First-principles data

r²SCAN ΔSCF on r²SCAN+rVV10 geometries gives a Br atom (bonded to Ti, and to 2 Rh of the surface; one of 2 alike) of intact adsorbed TiBr4 on clean Rh(111) surface (θ = 1.01 nm⁻²) (remark: its lab check passed, but had no case like this; partly dissociated, with a bond stretched by over 18%) a Br 3d5/2 core-level binding energy (CLBE, Fermi-level reference, aligned to one measured peak) of 69.05 eV.